Calculated properties

Calculations on CoMoNb2 (P4/mmm) with GGA-PBEsol yield a total magnetic moment per atom of 0.0 μB/atom. Calculations on ZnAlMn2 (P4/mmm) with DFT-LDA yield a total magnetic moment per atom of 1.1 μB/atom. Calculations on Fe2CuInSe4 (I-42m) with r²SCAN yield a total magnetic moment per atom of 0.0 μB/atom. With LDA+SOC, we obtain for Ag2Sb2MnS6 (C2/m) a total magnetic moment per atom of 0.3 μB/atom. Calculations on CaCoSb2 (P4/nmm) with r²SCAN yield a total magnetic moment per atom of 0.2 μB/atom. With r²SCAN, we obtain for GaFe3Mn2S8 (R-3m) (remark: doubtful: the cell isn't fully relaxed) a total magnetic moment per atom of 0.9 μB/atom. With GGA-PBEsol, we obtain for BaVNiP2 (I-4m2) (-1% biaxial strain in the (001) plane) a total magnetic moment per atom of 0.2 μB/atom. With rSCAN, we obtain for InPtMnTi (F-43m) (with the lattice vectors of TiMnPtAl) (remark: doubtful) a total magnetic moment per atom of 0.5 μB/atom. Calculations on Fe3In (Pm-3n) with r²SCAN yield a total magnetic moment per atom of 2.0 μB/atom. With DFT-LDA, we obtain for CsCl-type cobalt monosilicide (Pm-3m) (ε_biax = -4.5% in the (001) plane, all other strains zero) a total magnetic moment per atom of 0.1 μB/atom. Calculations on Ag4Ni5 (I4/mmm) with OFR2 yield a total magnetic moment per atom of 0.3 μB/atom. Calculations on CoRuSi (P4/nmm) (-3% (001) biaxial strain) with r²SCAN yield a total magnetic moment per atom of 0.6 μB/atom. Calculations on CoW2Ta3 (Cmmm) (with the lattice vectors of Ta3W2Mo) with r²SCAN yield a total magnetic moment per atom of 0.2 μB/atom. With TM, we obtain for Ni7Nb (Fm-3m) a total magnetic moment per atom of 0.2 μB/atom. With r2SCAN+rVV10, we obtain for V2ZrSe4Te2 (P3m1) (ferromagnetic configuration) a total magnetic moment per atom of 0.3 μB/atom. Calculations on Mn2SnSeS2 (C2/m) with GGA-PBEsol (remark: not the ground state) yield a total magnetic moment per atom of 0.8 μB/atom. Calculations on CrMgRbCl6 (P312) (↑↓↑↓ spin stacking of (10-10) planes) with B3LYP yield a total magnetic moment per atom of 0.0 μB/atom. With BLYP, we obtain for TlMoOF2 (P4/mmm) (P4/mmm ordered phase) a total magnetic moment per atom of 0.0 μB/atom. With r²SCAN, we obtain for Pd3RuGe2Si2 (P4mm) (ε_biax = +1.5% in the (001) plane, all other strains zero) a total magnetic moment per atom of 0.1 μB/atom. Calculations on FeY2C (Immm) (+0.5% (001) biaxial strain) with GGA-PBEsol yield a total magnetic moment per atom of 0.2 μB/atom. With mTASK, we obtain for Cs2FeBrF6 (I4/mmm) (spins ferromagnetic) a total magnetic moment per atom of 0.5 μB/atom. With rev-vdW-DF2, we obtain for MnWSe4 (C2/m) a total magnetic moment per atom of 0.3 μB/atom. With GGA-PBEsol, we obtain for NiCoFeMn (R3m) (+3% (0001) biaxial strain) a total magnetic moment per atom of 0.9 μB/atom. Experimentally, unstrained NiCoFeMn (fcc, Fm-3m) has a saturation moment per atom of 0.19 μB (as-cast, not at 0 K). Calculations on KHoSe2 (R-3m) with HSE yield a total magnetic moment per atom of 1.0 μB/atom. With GGA-PBEsol, we obtain for NiMn4C2As (P-6m2) a total magnetic moment per atom of 1.0 μB/atom. Calculations on Ni3Pt (I4/mmm) (ferromagnetic configuration) with LDA (VWN) yield a total magnetic moment per atom of 0.6 μB/atom. In experiments on Ni0.75Pt0.25 (alloy), the saturation moment per atom is 0.44 μB. With BEEF-vdW, we obtain for Sr2RuFeO6 (C2/m) (remark: doubtful: the result may owe much to the strain of another method's geometry) a total magnetic moment per atom of 0.7 μB/atom. Calculations on MnCaAsH (P4/nmm) (at 10 GPa) with r²SCAN yield a total magnetic moment per atom of 0.5 μB/atom. With HSE12s, we obtain for ZnCu2Fe (P4/mmm) (remark: doubtful: the run may have ended in a false, metastable or unconverged electronic or spin state) a total magnetic moment per atom of 0.0 μB/atom. With BLYP, we obtain for VInCaF6 (P312) (under uniaxial strain of +1% in the [0001] direction) a total magnetic moment per atom of 0.2 μB/atom. With GGA-PBEsol, we obtain for InSnAu2Co (P3m1) (↑↓↑↓ spin stacking of (10-11) planes) a total magnetic moment per atom of 0.0 μB/atom. With HSE, we obtain for NiCo2Fe5 (R3m) (+2.4% (0001) biaxial strain) a total magnetic moment per atom of 2.5 μB/atom.